Calculated properties

At the TM level, rhombohedral MgCd6Se6Te (R3m) shows a calculated largest spacing between adjacent energy levels near the Fermi level of 0.756 eV and a calculated highest occupied to lowest unoccupied eigenvalue gap of 0.756 eV.
According to DFT-PBEsol, the (11-20) face of hexagonal ordered YAs0.5Sb0.5 (P6_3/mmc) (4.2 Å film) has a CBM depth below vacuum of 4.00 eV.
According to DFT-HSE06, cubic ordered Cr3Sn0.5Si0.5 (Pm-3) has a calculated E_g of 0.00 eV.
According to DFT-HSE06, the (110) face of tetragonal HoAsO4 (I4_1/amd) (5.0 Å film) has a maximum local spin moment of 3.945 μB.
According to DFT (LDA), a neutral Hf vacancy (site 1 of 3) in Hf3ZrC2N2 (P4mm) (32-atom cell) (remark: doubtful) has a density of states N(E) averaged over approximately E_F ± 0.4 eV of 0.235 states/eV per atom.
At the DFT-PBEsol level, orthorhombic Fe-Ni compound Fe3Ni5 (Cmmm) shows a density of states N(E) averaged over approximately E_F ± 0.4 eV of 0.870 states/eV per atom, a DOS spin polarization near E_F of -48.33 %, an isotropic shear modulus μ (Hill approximation) of 105.4 GPa, a Hill-averaged Young's modulus of 272.9 GPa, a highest Gamma-point phonon wavenumber of the calculated cell of 297.1 cm^-1 and a maximum local spin moment of 2.733 μB.
At the DFT-r2SCAN level, monoclinic Ni-Co-Pt compound Ni6Co5Pt (Pm) shows an average bond length from Pt to its 12 closest atoms of 2.561 Å and an average bond length from Co to its 12 closest atoms of 2.497 Å.
According to DFT-HSE06, the (010) surface of Ga2Al3AsSb4 (Cm) (8.6 Å film) has an IP of 5.26 eV.
According to PET-OMat-S (machine-learned potential), tetragonal ordered In0.2Al0.8Sb (I-4) has a second-order elastic constant C44 of 33.45 GPa, a Poisson's ratio (Voigt–Reuss–Hill average) of 0.264, a hardness (Vickers, empirical estimate) of 3.869 GPa, a longitudinal sound speed in the polycrystalline material of 4.259 km/s, a v_t (polycrystal) of 2.412 km/s and a Θ_D (elastic) of 253.3 K.
According to rVV10, a free-standing 2D crystal of orthorhombic ScOBr (Pmmn) (3 layers) has an IP of 7.29 eV.
According to DFT-r2SCAN, a Cu atom occupying a Ni lattice site in tetragonal W-Ru-Ni compound W2RuNi (P4/mmm) (1 in 8) (remark: doubtful: the average over energy may be far from the value at the Fermi level itself, and can even change the other way) has a density of states N(E) averaged over approximately E_F ± 0.4 eV of 0.552 states/eV per atom.
According to DFT-r2SCAN, tetragonal Mg-Mn-Sn compound MgMnSn (P4/nmm) has a density of states N(E) averaged over approximately E_F ± 0.4 eV of 0.432 states/eV per atom, a DOS spin polarization near E_F of -28.96 % and a maximum local spin moment of 4.062 μB.
According to optB88-vdW, the (100) face of tetragonal Nb-Mo-Ga compound Nb2MoGa2 (P4/mbm) (10.1 Å film) has a calculated E_g of 0.00 eV.
At the PET-OMat-S (machine-learned potential) level, orthorhombic Ca-Sc-Ni-Al compound CaScNi2Al4 (Amm2) shows an average volume per atom of 17.1 Å³ per atom.
At the HSE06+D3(BJ) level, monoclinic ScBiSb2S6 (Cm) shows a m_e* of 0.52 m_e.
At the DFT-r2SCAN level, the (10-10) surface of ScAu2Zn2Ga (P-3m1) (11.6 Å film) shows an average nearest-neighbor distance ⟨d_NN⟩ of 2.645 Å, a slab thickness between the outermost nuclei of 10.34 Å and a closest atom–atom distance of 2.561 Å.